Computed values

According to r²SCAN+rVV10, CrCo3 (P4/mmm, no. 123) has a N(E) within ~0.4 eV of EF of 0.908 states/eV per atom, a degree of spin polarisation around EF of -25.01 % and a largest single-site spin moment (m_max) of 1.933 μB. According to r2SCAN, CaMg6Y (P-6m2, no. 187) has a N(E) within ~0.4 eV of EF of 0.645 states/eV per atom. According to HSE12+SOC, PtSi2 (110) (Pnnm, no. 58) (12.3 Å slab) has a work function φ of 4.67 eV. According to r2SCAN, the (10-10) surface of Ag3Cu (R-3m) (8.1 Å film) has a surface energy σ of 1.05 J/m2. At the r²SCAN+D3(BJ) level, an isolated sheet of NbSnS2Se2 (C2/m, no. 12) (2L) shows a N(E) within ~0.2 eV of EF of 0.438 states/eV per atom. According to HSEsol, LiTaO3 (Cmcm, no. 63) has a computed direct gap Eg,dir of 5.275 eV. As measured, LiTaO3 (R3c) has a smallest direct gap of 4.9 eV (298 K). According to PBEsol+D3(BJ), CaZnP (100) (C2/m, no. 12) (9.6 Å slab) (remark: doubtful: it includes the strain energy of another functional's geometry) has a surface energy σ of 1.38 J/m2. According to PBEsol, ordered W0.5Mo0.5Pt2 (110) (P4/mmm, no. 123) (5.8 Å slab) has a surface energy σ of 2.88 J/m2. At the r²SCAN+SOC level, Ti4PdAu (P4/mmm, no. 123) shows a volume of 16.4 Å³ per atom. According to r2SCAN, Ta2PtAl3 (R-3m, no. 166) has a N(E) within ~0.4 eV of EF of 0.441 states/eV per atom. At the AK13 level, a neutral tin vacancy (V_Sn) (site 1 of 3) in Sn3Ge3Si8 (R3m, no. 160) (42 atoms/cell) shows a computed electronic gap between occupied and empty levels of 0.000 eV. According to r²SCAN-L, TiCoAl5 (P4/mmm, no. 123) has a N(E) within ~0.4 eV of EF of 0.408 states/eV per atom. According to EAM (force field), TiPd3 (100) (I4/mmm, no. 139) (7.7 Å slab) has a surface energy σ of 1.56 J/m2. According to HSE06, Y4Rh3Au (P4/mmm, no. 123) has a N(E) within ~0.4 eV of EF of 0.441 states/eV per atom. At the HSE06 level, a neutral gallium vacancy (V_Ga) (2-fold site) in BaCo2Ga9 (P6/mmm, no. 191) (24 atoms/cell) shows a N(E) within ~0.4 eV of EF of 0.315 states/eV per atom. According to HSE06, Hf3ZrN (Pm-3m, no. 221) has a Poisson's ratio (Hill) of 0.264, a polycrystalline longitudinal elastic wave velocity vl of 4.689 km s⁻¹, a speed of sound (shear waves, polycrystal) of 2.657 km s⁻¹ and a Debye temperature from elastic wave velocities of 332.9 K. At the HSE06 level, a neutral hydrogen interstitial defect (H_i) in Ge2OF4 (Cc, no. 9) (28 atoms/cell) shows a computed electronic gap between occupied and empty levels of 2.300 eV and a net spin magnetization integrated over the cell of 1 μB. According to r²SCAN+D3(BJ), HfTiPt2Se6Te2 (P1) has an enthalpy of mixing ΔH_mix from the Cm end members TiPtSe3Te and HfPtSe3Te of 3.582 meV/atom. At the HSE06 level, Ti2Nb4Ni9 (Cm, no. 8) (remark: doubtful: it includes the strain energy of another functional's geometry) shows an enthalpy of formation of -0.12 eV/atom. According to HSEsol, an isolated sheet of VPtSe4 (remark: doubtful) has a CBM depth below vacuum of 4.65 eV. According to r²SCAN+SOC, phosphorus at the carbon position (P_C) (site 2 of 6) in HfNb7C6Si2 (P3m1, no. 156) (dopant: P, 4.17%) has a N(E) within ~0.4 eV of EF of 0.388 states/eV per atom. At the EAM (force field) level, Co10CuNi (Cm, no. 8) shows a bulk modulus of 181 GPa. According to r²SCAN+D3(BJ)-ATM, ordered Cd0.6Zn0.4Se (Cm, no. 8) has an enthalpy of formation of -0.77 eV/atom. According to SevenNet-0 (machine-learned potential), Sc3FeAg2 (Cmmm, no. 65) has a volume of 18.7 Å³ per atom.